Computed values

We ran r2SCAN+rVV10 on SrBiAuSe3 (P21/m) and found that its elastic stiffness C46 is -5.7 GPa.

When Ti2TaPt (Ama2) is calculated with r2SCAN meta-GGA, the elastic stiffness C44 is 124 GPa, the elastic stiffness C55 is 78.8 GPa and the elastic stiffness C66 is 80.4 GPa.

When CH4O2N2 (P2_12_12_1) is calculated with r2SCAN+rVV10, the elastic stiffness C11 is 83.5 GPa, the elastic stiffness C12 is 18.5 GPa, the elastic stiffness C13 is 28.1 GPa, the elastic stiffness C22 is 36.4 GPa, the elastic stiffness C23 is 28.7 GPa and the elastic stiffness C33 is 36.6 GPa.

We ran r2SCAN meta-GGA on BiCuSnS4 (Imma) and found that its elastic stiffness C44 is 35.3 GPa, its elastic stiffness C55 is 29.6 GPa and its elastic stiffness C66 is 21.0 GPa.

We ran r2SCAN+rVV10 on VOF3 (P21/c) and found that its elastic stiffness C11 is 30.5 GPa, its elastic stiffness C12 is 11.6 GPa, its elastic stiffness C13 is 18.3 GPa, its elastic stiffness C22 is 28.5 GPa, its elastic stiffness C23 is 9.8 GPa and its elastic stiffness C33 is 62.1 GPa.

When Y2O2Se (yttrium oxyselenide) (P-3m1) is calculated with r2SCAN meta-GGA, the elastic stiffness C11 is 198 GPa, the elastic stiffness C12 is 81.8 GPa, the elastic stiffness C13 is 73.3 GPa, the elastic stiffness C33 is 207 GPa, the elastic stiffness C44 is 78.7 GPa and the elastic stiffness C14 is 2.0 GPa.

We ran r2SCAN+rVV10 on CrAmO6 (C2) and found that its elastic stiffness C11 is 45.1 GPa, its elastic stiffness C12 is 46.8 GPa, its elastic stiffness C13 is 8.4 GPa, its elastic stiffness C22 is 223 GPa, its elastic stiffness C23 is 19.6 GPa and its elastic stiffness C33 is 31.2 GPa.

We ran r2SCAN meta-GGA on La2C2S (C2/c) and found that its elastic stiffness C11 is 123 GPa, its elastic stiffness C12 is 69.9 GPa, its elastic stiffness C13 is 53.7 GPa, its elastic stiffness C22 is 129 GPa, its elastic stiffness C23 is 34.7 GPa and its elastic stiffness C33 is 160 GPa.